DFT results

Q: What does transition-state theory with Eckart tunneling on PBE0-D3(BJ)//ωB97X-D3(BJ) give for the gas-phase abstraction Ru(PhEt)(chd) + CH3 → Ru(cyclo[C(CHCH3)CHCHCHCHCH])(chd) + CH4 (PhEt: ethylbenzene, chd: 1,3-cyclohexadiene) (remark: not checked against measurements)?
A: The base-10 logarithm of the limiting high-pressure rate constant k_∞ in cm³ molecule⁻¹ s⁻¹ at 100 °C is -16.4, the base-10 logarithm of the limiting high-pressure rate constant k_∞ in cm³ molecule⁻¹ s⁻¹ at 200 °C is -15.8, the base-10 logarithm of the limiting high-pressure rate constant k_∞ in cm³ molecule⁻¹ s⁻¹ at 300 °C is -15.4 and the base-10 logarithm of the limiting high-pressure rate constant k_∞ in cm³ molecule⁻¹ s⁻¹ at 400 °C is -15.0.

Task: estimate the harmonic transition-state theory on r²SCAN+rVV10//rev-vdW-DF2 result for the reaction AlCpCl2* → AlCpCl* + Cl* on Al-terminated Al3Ti(110) (remark: the same calculation in rev-vdW-DF2 missed its lab check on barriers).
Answer: base-10 logarithm of the forward reaction rate constant in s⁻¹ at 200 °C 10.8, base-10 logarithm of the forward reaction rate constant in s⁻¹ at 300 °C 11.2, base-10 logarithm of the forward reaction rate constant in s⁻¹ at 400 °C 11.4, log10 of the reverse rate coefficient in s⁻¹ per surface site at 300 °C, for unit coverages of the reacting species 12.3 and common logarithm of the reaction probability per molecule striking the surface from the gas at 300 °C 0.0

Q: What does r²SCAN give for an additional O atom in a-Ta2N (in one cell, at the highest saddle of the easiest endless path, with nearby atoms Ta 1.98, Ta 1.99, Ta 2.20 Å away) (remark: a learned potential made the glass)?
A: The imaginary vibrational frequency of O in the fixed host (lowest of three modes) is 127 cm⁻¹, the frequency of the second-lowest of the three oxygen vibrational modes with the host held fixed is 322 cm⁻¹ and the frequency of the highest of three localized O vibrations with the host held fixed is 711 cm⁻¹.

Task: estimate the LAK on r²SCAN geometries result for InAs (F-43m) with Ge replacing 3.12% of the As atoms (5.6×10²⁰ cm⁻³) (periodic array of neutral dopants, at the undoped r2SCAN+rVV10 lattice, no spin-orbit coupling) (remark: the same calculation in HSE06 missed its lab check).
Answer: calculated bandgap shift upon doping, measured between the host-like band edges -0.047 eV

Task: estimate the r²SCAN+rVV10 result for the •Ga≡N3 defect near the interface of SiO2 on polar-face Al0.25Ga0.75N (0.6 Å into the Al0.25Ga0.75N from interface 1, the metal face, (0001), of Al0.25Ga0.75N against SiO2, total charge 0, reaction: Ga• + H2 → Ga-H + H) (remark: one path at one site in one model; the H2 is bound to the site; the released atom ends up bonded, not free; not checked against measurements).
Answer: E_a (forward) 1.23 eV, reverse reaction barrier 1.06 eV and total-energy change from initial to final state 0.17 eV

Q: What does LAK + Landauer transport give for the (22-41)[1-100] symmetric tilt grain boundary in hcp Hf (remark: the same calculation in r2SCAN missed its lab check; may depend on the cell's size)?
A: The RA is 1.15 fΩ m², the mean electron reflection probability is 37.0 % and the ballistic Landauer conductance per unit area is 0.3218 ×10¹⁵ S/m².

Task: estimate the DD-r²SCAN result for interstitial O in InGaZnO4 in P2/m (with its cations ordered, net spin 1 μB at charge -1 and 0 μB at charge -2) (remark: one charge is never the lowest (negative U)).
Answer: trap level E_t − E_v (2−/1−) 2.87 eV and trap depth E_c − E_t (2−/1−) 1.21 eV

Q: What does ωB97M-V/SMD//B3LYP-D4 give for aqueous-phase rupture of the Ge–O linkage in Ge(OH)3-OSiH3, a cluster mimicking the oxide on SiGe, by the H2PO4⁻ anion (3 further explicit waters, etchant at 1 mol/L, associative path) (remark: this method missed its lab check)?
A: The electronic energy change on forming the reactant complex from the isolated reactants is -60.1 kJ mol⁻¹, the electronic energy of the first transition state (Ge-O bond formation) relative to the separated reactants is -47.0 kJ mol⁻¹, the electronic energy of the adduct intermediate relative to the separated reactants is -65.2 kJ mol⁻¹, the ΔE(TS2, Ge–O cleavage + H transfer) vs. separated reactants is -28.5 kJ mol⁻¹ and the relative electronic energy of the product complex (separated reactants set to zero) is -52.6 kJ mol⁻¹.

Q: What does one-shot HSE06 on r²SCAN+rVV10 orbitals and geometries give for a free-standing HfO2 slab (parent phase: monoclinic P21/c, orientation: (111), cation layers: 5) (with 1 HF taken up on each face per 49 Å² cell) (remark: not checked against measurements; sensitive to the arrangement of H; the k-mesh can miss a band edge)?
A: The ionisation potential averaged over the two faces is 8.39 eV, the electron affinity averaged over both surfaces is 2.52 eV and the calculated band gap (counting any surface states) is 5.87 eV.

Task: estimate the r²SCAN+rVV10 result for the band of the torsion of OH bonded to Si (one mode per cell) at the reacting site after the step O-H* + HfCp(NMe2)3 → O-Hf(C5H5)(NMe2)2* + HNMe2 on α-cristobalite SiO2(101) surface with 4.9 single silanol groups per nm² (1.6 nm² cell) (remark: the product may have lower forms).
Answer: contribution of the assigned motion to the band 70 %

Q: What does PBEsol + dilute-defect thermodynamics give for Al vacancy in Al3Nb in I4/mmm (site of multiplicity 2 and symmetry 4/mmm, D022 structure) (remark: the same calculation in r2SCAN missed its lab check on diffusion in compounds)?
A: The effective defect formation energy E_f,eff from the local Arrhenius slope of concentration at 300 °C, stoichiometric compound is 1.98 eV, the Arrhenius formation energy at 300 °C in Al-rich material (0.2 at.% excess Al) is 2.56 eV and the Arrhenius formation energy at 300 °C in Nb-rich material (0.2 at.% excess Nb) is 1.55 eV.

Q: What does ωB97M-V//ωB97X-D3(BJ) give for the gas-phase conversion of MoOCl3 to MoO(SiCl3)Cl2 via silylation by SiHCl3 with release of HCl?
A: The Eckart transmission coefficient for the highest-energy transition state at 100 °C is 1.4, the Eckart transmission coefficient for the highest-energy transition state at 200 °C is 1.2, the Eckart transmission coefficient for the highest-energy transition state at 300 °C is 1.2 and the Eckart transmission coefficient for the highest-energy transition state at 400 °C is 1.1.

Q: What does r²SCAN give for Y-doped polar orthorhombic Hf0.5Zr0.5O2 (Pca2₁) with Y on 6.25% of cation sites and charge-compensating vacancies on 1.56% of O sites ((111) film at +3% biaxial strain, one quasi-random Hf15Zr15Y2O63 cell, single domain, axis 1 the long one and 3 along the polarization as counted from fluorite) (remark: not checked against measurements; the polar phase is strongly distorted)?
A: The C44 is 69 GPa, the C55 is 3 GPa and the C66 is 64 GPa.

Q: What does r²SCAN give for a La dopant on a Zr site in monoclinic zirconium oxide?
A: The d_min(La–O), q = 0 is 2.25 Å and the magnitude of the La displacement from its lattice site for defect charge 0 is 0.19 Å.

Task: estimate the r²SCAN result for the Al adatom on Al/Pt-terminated fluorite PtAl2(110) (ideal cut) (remark: this method missed its lab check on pure metals' adatoms; this ideal face wouldn't be stable in equilibrium).
Answer: migration energy barrier in the [-110] direction 0.85 eV and migration barrier across [-110] 1.64 eV

Q: What does r²SCAN give for Nb-doped polar orthorhombic (Pca2_1) ZrO2 with Nb on 12.5% of the cation sites and compensating vacancies on 3.12% of the cation sites (stress-free, one quasi-random Zr27Nb4O64 cell, uniform polarization reversal with the polar and spacer layers swapping roles) (remark: the same calculation in r2SCAN+rVV10 missed its lab check; real films switch at far lower fields)?
A: The intrinsic E_c from the steepest slope of the path (forward) is 8.5 MV/cm and the intrinsic coercive field from the maximum slope of the switching path, backward is 5.9 MV/cm.